| crystal | system | theory | ⁶⁹Ga quadrupolar coupling constant C_Q [MHz] | Voronoi spin population of the atom [electrons] |
|---|---|---|---|---|
| hexagonal GaN | K-for-Ga substitution (K_{Ga}), charge -1, spin 1/2, about Cs symmetry, nucleus: Ga with 4 N at 1.93 to 1.95 Å, 4.59 Å from the atom with the most spin, mean of 2 alike | DD-PBE0 on HSE06 geometries | -3.66 | 0.004 |